low-density amorphous structure of InGaZnO$_4$ at 5.24 grams per cubic centimetre, Zn atom (bonded to 3 O; 3.17 Å from the defect) at an O vacancy holding one H (charge +1; as H on metal; the missing O was bonded to 2 Ga and 1 Zn; nearest metals Ga at 1.9 Å, Zn at 2.7 Å, Ga at 3.1 Å, Zn at 3.2 Å and Ga at 3.3 Å) | LAK on r²SCAN geometries (remark: such values missed their lab check; a learned potential made the glass) | quadrupole coupling C_Q of ⁶⁷Zn 48.3 MHz
non-crystalline In-Zn oxide of metal composition In:Zn = 1:1, Zn atom (bonded to 4 O at 1.94 to 2.10 Å), defect-free, quenched sample 3 | LAK on r²SCAN geometries (remark: such values missed their lab check; a learned potential made the glass; the sign means little, as η is near 1) | quadrupole coupling C_Q of ⁶⁷Zn 24.4 MHz
non-crystalline In-Zn oxide of metal composition In:Zn = 1:5, Zn atom (neighbours O at 1.90, 1.91 and 1.93 Å; nearest metal Zn at 3.09 Å; 2.34 Å from the defect) at an O vacancy (charge +2; the missing O was bonded to 4 Zn; nearest metals Zn at 1.9 Å, Zn at 2.3 Å, Zn at 2.3 Å, Zn at 2.6 Å and Zn at 3.1 Å) | DFT-r2SCAN (remark: such values missed their lab check; a learned potential made the glass) | quadrupole coupling C_Q of ⁶⁷Zn 51.6 MHz | field-gradient asymmetry η 0.27
a-InGaZnO (In:Ga:Zn = 4:2:3), Zn atom (neighbours O at 1.98, 2.01, 2.03 and 2.05 Å; nearest metal Zn at 3.14 Å; 2.38 Å from the defect) at interstitial H (charge +1; as a hydroxyl; nearest metals Zn at 2.3 Å, Zn at 2.4 Å, Zn at 2.4 Å, In at 2.5 Å and Ga at 3.0 Å) | LAK on r²SCAN geometries (remark: such values missed their lab check; a learned potential made the glass) | quadrupole coupling C_Q of ⁶⁷Zn -14.0 MHz | field-gradient asymmetry η 0.49